Calculated properties

Calculations on tetragonal Ag5Cu (space group P4/mmm) with PET-OMat-S (machine-learned potential) yield an elastic tensor component C44 of 40.14 GPa, a Poisson's ratio (Hill) of 0.393, a polycrystalline longitudinal elastic wave velocity vl of 3.483 km/s, a polycrystalline transverse sound velocity of 1.465 km/s and a ΘD (elastic) of 192.6 K.
With PET-OMat-S (machine-learned potential), we obtain for rhombohedral SrIrZnGa (space group R3m) an elastic tensor component C44 of 14.97 GPa, a Poisson's ratio (Hill) of 0.332, a polycrystalline longitudinal elastic wave velocity vl of 3.475 km/s, a polycrystalline transverse sound velocity of 1.743 km/s and a ΘD (elastic) of 204.5 K.
With GAM, we obtain for RbNa2CuO2 (space group I4/mmm) (remark: doubtful: it relaxed to a cell whose proportions differ from the given one's by over 8%) an elastic tensor component C44 of 0.26 GPa.
Calculations on tetragonal CuCd2GaS4 (space group I-4) with PET-OMAD-S (machine-learned potential) yield an elastic tensor component C44 of 34.84 GPa, a Poisson's ratio (Hill) of 0.347, a polycrystalline longitudinal elastic wave velocity vl of 4.645 km/s, a polycrystalline transverse sound velocity of 2.250 km/s and a ΘD (elastic) of 271.8 K.
Calculations on trigonal Sn4ZrS4Se6 (space group P3m1) with PET-OMAD-S+D3(BJ) (machine-learned potential) yield an elastic tensor component C44 of 15.79 GPa and a Poisson's ratio (Hill) of 0.267.
Calculations on TiRhAs (space group F-43m) with DFT-PBEsol yield an elastic tensor component C44 of 76.00 GPa, a Poisson's ratio (Hill) of 0.345, a polycrystalline longitudinal elastic wave velocity vl of 5.775 km/s, a polycrystalline transverse sound velocity of 2.810 km/s and a ΘD (elastic) of 369.5 K.
With PET-OMAD-S (machine-learned potential), we obtain for tetragonal Sr3BeN2O (space group P4/mmm) an elastic tensor component C44 of 20.19 GPa, a Poisson's ratio (Hill) of 0.292, a polycrystalline longitudinal elastic wave velocity vl of 5.315 km/s, a polycrystalline transverse sound velocity of 2.882 km/s and a ΘD (elastic) of 373.7 K.
Calculations on tetragonal Zr5Li (space group P4/mmm) with MACE-MPA-0 (machine-learned potential) yield an elastic tensor component C44 of 36.87 GPa, a Poisson's ratio (Hill) of 0.317, a polycrystalline longitudinal elastic wave velocity vl of 3.792 km/s, a polycrystalline transverse sound velocity of 1.962 km/s and a ΘD (elastic) of 232.0 K.
With PET-MAD-S 1.6 (machine-learned potential), we obtain for ZnAlAsS (space group R3m) an elastic tensor component C44 of 33.91 GPa, a Poisson's ratio (Hill) of 0.267, a polycrystalline longitudinal elastic wave velocity vl of 5.521 km/s, a polycrystalline transverse sound velocity of 3.112 km/s and a ΘD (elastic) of 371.5 K.
With PET-OMat-S (machine-learned potential), we obtain for tetragonal MoRh2Zn (space group P4/mmm) an elastic tensor component C44 of 128.2 GPa, a Poisson's ratio (Hill) of 0.289, a polycrystalline longitudinal elastic wave velocity vl of 5.617 km/s, a polycrystalline transverse sound velocity of 3.058 km/s and a ΘD (elastic) of 418.4 K.
Calculations on rhombohedral SrMgPdZn (space group R3m) with MACE-MPA-0 (machine-learned potential) yield an elastic tensor component C44 of 12.20 GPa, a Poisson's ratio (Hill) of 0.290, a polycrystalline longitudinal elastic wave velocity vl of 3.344 km/s, a polycrystalline transverse sound velocity of 1.818 km/s and a ΘD (elastic) of 205.8 K.
Calculations on tetragonal Y3Ag2Al (space group P4/mmm) with SevenNet-l3i5 (machine-learned potential) yield an elastic tensor component C44 of 33.10 GPa, a Poisson's ratio (Hill) of 0.352, a polycrystalline longitudinal elastic wave velocity vl of 4.082 km/s, a polycrystalline transverse sound velocity of 1.949 km/s and a ΘD (elastic) of 226.0 K.
With PET-OMat-S (machine-learned potential), we obtain for tetragonal Au2AgZn (space group P4/mmm) an elastic tensor component C44 of 40.18 GPa, a Poisson's ratio (Hill) of 0.404, a polycrystalline longitudinal elastic wave velocity vl of 3.195 km/s, a polycrystalline transverse sound velocity of 1.284 km/s and a ΘD (elastic) of 168.3 K.
Calculations on tetragonal Cs3AuI2 (space group I4/mmm) with PET-MAD-S 1.6+D3(BJ) (machine-learned potential) yield an elastic tensor component C44 of 2.19 GPa, a Poisson's ratio (Hill) of 0.283, a polycrystalline longitudinal elastic wave velocity vl of 1.952 km/s, a polycrystalline transverse sound velocity of 1.073 km/s and a ΘD (elastic) of 94.71 K.
Calculations on Cr8Al3B (space group P422) with MACE-MPA-0 (machine-learned potential) yield an elastic tensor component C44 of 104.1 GPa, a Poisson's ratio (Hill) of 0.330, a polycrystalline longitudinal elastic wave velocity vl of 6.349 km/s, a polycrystalline transverse sound velocity of 3.201 km/s and a ΘD (elastic) of 463.2 K.
With EAM (force field), we obtain for Pt5Mg (space group P4/mmm) an elastic tensor component C44 of 34.48 GPa, a Poisson's ratio (Hill) of 0.382, a polycrystalline longitudinal elastic wave velocity vl of 3.572 km/s, a polycrystalline transverse sound velocity of 1.561 km/s and a ΘD (elastic) of 208.7 K.
Calculations on RbTlBa2Cl6 (space group R3) with PET-OMAD-S (machine-learned potential) yield an elastic tensor component C44 of 8.92 GPa, a Poisson's ratio (Hill) of 0.327, a polycrystalline longitudinal elastic wave velocity vl of 2.763 km/s, a polycrystalline transverse sound velocity of 1.402 km/s and a ΘD (elastic) of 140.5 K.
With PET-MAD-S 1.6 (machine-learned potential), we obtain for CsYO2 (space group R-3m) an elastic tensor component C44 of 25.23 GPa, a Poisson's ratio (Hill) of 0.268, a polycrystalline longitudinal elastic wave velocity vl of 5.015 km/s, a polycrystalline transverse sound velocity of 2.824 km/s and a ΘD (elastic) of 353.4 K.
With PET-OMat-S (machine-learned potential), we obtain for rhombohedral Mg2Cd2HgTe5 (space group R3m) an elastic tensor component C44 of 10.83 GPa, a Poisson's ratio (Hill) of 0.340, a polycrystalline longitudinal elastic wave velocity vl of 3.149 km/s, a polycrystalline transverse sound velocity of 1.551 km/s and a ΘD (elastic) of 157.4 K.
With Stillinger-Weber (force field), we obtain for Hg2ZnSSe2 (space group P3m1) an elastic tensor component C44 of 21.66 GPa, a Poisson's ratio (Hill) of 0.332, a polycrystalline longitudinal elastic wave velocity vl of 3.661 km/s, a polycrystalline transverse sound velocity of 1.836 km/s and a ΘD (elastic) of 209.1 K.
Calculations on BaInAu2Zn (space group I-4m2) with MACE-MPA-0 (machine-learned potential) yield an elastic tensor component C44 of 23.17 GPa, a Poisson's ratio (Hill) of 0.354, a polycrystalline longitudinal elastic wave velocity vl of 2.719 km/s, a polycrystalline transverse sound velocity of 1.291 km/s and a ΘD (elastic) of 147.3 K.
Calculations on tetragonal YNiSiN (space group P4/nmm) with SevenNet-l3i5 (machine-learned potential) yield an elastic tensor component C44 of 43.15 GPa, a Poisson's ratio (Hill) of 0.377, a polycrystalline longitudinal elastic wave velocity vl of 6.009 km/s, a polycrystalline transverse sound velocity of 2.667 km/s and a ΘD (elastic) of 370.3 K.
Calculations on tetragonal Sr2MnSeO6 (space group I4/m) with DFT-PBEsol (remark: not the ground state) yield an elastic tensor component C44 of 22.66 GPa, a maximum spin magnetic moment on a single atom of 2.562 μ_B, a Poisson's ratio (Hill) of 0.361, a polycrystalline longitudinal elastic wave velocity vl of 6.382 km/s, a polycrystalline transverse sound velocity of 2.976 km/s and a ΘD (elastic) of 440.0 K.
Calculations on tetragonal Ni2AuIn (space group P4/mmm) with optPBE-vdW yield an elastic tensor component C44 of 76.06 GPa, a Poisson's ratio (Hill) of 0.327, a polycrystalline longitudinal elastic wave velocity vl of 4.196 km/s, a polycrystalline transverse sound velocity of 2.129 km/s and a ΘD (elastic) of 287.6 K.
With PET-OMat-S (machine-learned potential), we obtain for trigonal Fe3AlNi2 (space group P3m1) an elastic tensor component C44 of 83.98 GPa, a Poisson's ratio (Hill) of 0.168, a polycrystalline longitudinal elastic wave velocity vl of 5.545 km/s, a polycrystalline transverse sound velocity of 3.502 km/s and a ΘD (elastic) of 514.3 K.
Calculations on hexagonal HfSc2B6 (space group P6/mmm) with MACE-MPA-0 (machine-learned potential) yield an elastic tensor component C44 of 189.0 GPa, a Poisson's ratio (Hill) of 0.165, a polycrystalline longitudinal elastic wave velocity vl of 8.835 km/s, a polycrystalline transverse sound velocity of 5.599 km/s and a ΘD (elastic) of 851.4 K.
Calculations on Na6O2S (space group P-31m) with MACE-MPA-0 (machine-learned potential) yield an elastic tensor component C44 of 16.26 GPa, a highest zone-center phonon frequency of the computed cell of 371.2 cm^-1, a Poisson's ratio (Hill) of 0.265, a polycrystalline longitudinal elastic wave velocity vl of 4.994 km/s, a polycrystalline transverse sound velocity of 2.824 km/s and a ΘD (elastic) of 341.1 K.
Calculations on rhombohedral Nb3W2Mo2 (space group R-3m) with PET-OMAD-S (machine-learned potential) yield an elastic tensor component C44 of 83.47 GPa, a Poisson's ratio (Hill) of 0.351, a polycrystalline longitudinal elastic wave velocity vl of 5.101 km/s, a polycrystalline transverse sound velocity of 2.442 km/s and a ΘD (elastic) of 322.7 K.
Calculations on rhombohedral CsTaO3 (space group R-3) with MACE-MPA-0 (machine-learned potential) yield an elastic tensor component C44 of 17.34 GPa, a Poisson's ratio (Hill) of 0.260, a polycrystalline longitudinal elastic wave velocity vl of 3.701 km/s, a polycrystalline transverse sound velocity of 2.108 km/s and a ΘD (elastic) of 259.8 K.
Calculations on Sn3Si11 (space group I-4m2) with PET-OMat-S (machine-learned potential) yield an elastic tensor component C44 of 54.77 GPa, a Poisson's ratio (Hill) of 0.247, an estimated Vickers hardness (empirical correlation) of 6.596 GPa, a polycrystalline longitudinal elastic wave velocity vl of 6.195 km/s, a polycrystalline transverse sound velocity of 3.592 km/s and a ΘD (elastic) of 415.5 K.
Calculations on tetragonal BaCuGaSi2 (space group I-4m2) with PET-OMat-S (machine-learned potential) yield an elastic tensor component C44 of 43.44 GPa, a Poisson's ratio (Hill) of 0.279, a polycrystalline longitudinal elastic wave velocity vl of 4.622 km/s, a polycrystalline transverse sound velocity of 2.558 km/s and a ΘD (elastic) of 311.5 K.
With DFT-PBEsol, we obtain for LiHfPdAl (space group F-43m) an elastic tensor component C44 of 104.1 GPa, a Poisson's ratio (Hill) of 0.255, a polycrystalline longitudinal elastic wave velocity vl of 5.152 km/s, a polycrystalline transverse sound velocity of 2.955 km/s and a ΘD (elastic) of 392.6 K.